Calculated properties

formula; case; functional; remark; lower limit of log10 of the uptake rate on Cu(111) over that on HfO2 (150 °C); lower limit of log10 of the uptake rate on Cu(111) over that on HfO2 (250 °C); lower limit of log10 of the uptake rate on Cu(111) over that on HfO2 (350 °C); upper limit of log10 of the uptake rate on Cu(111) over that on HfO2 (150 °C); upper limit of log10 of the uptake rate on Cu(111) over that on HfO2 (250 °C); upper limit of log10 of the uptake rate on Cu(111) over that on HfO2 (350 °C)
clean Cu(111) vs. amorphous HfO2 with 6.7 OH/nm²; "initial uptake of HfCl4 after the inhibitor 3-hexyne (100 Pa; a layer with a one-molecule gap in each cell wherever it stays), precursor partial pressure 10 Pa"; transition-state theory on optB88-vdW//r²SCAN+rVV10 (no better than guessing on published processes); "r2SCAN+rVV10 missed its lab check on sticking probabilities; first steps on ideal surfaces, not a film's selectivity; one patch of a glass that a learned potential made; the limits are for a further step that takes 1 s or no time; this approach missed its lab check on selectivity; uptake on HfO2 may be too high"; -8.1; -9.6; -10.6; 0.0; 0.0; 0.0